Simulation summary

Calculations on an O atom (bonded to 2 Ga and 2 Zn at 1.87 to 2.11 Å) in a-InGaZnO<sub>4</sub> (cooling rate 3 K/ps) (pristine, quenched model 1) with LAK on r2SCAN geometries (remark: such values missed their lab check; a learned potential made the glass) yield a quadrupole coupling C_Q of ¹⁷O of 4.68 MHz.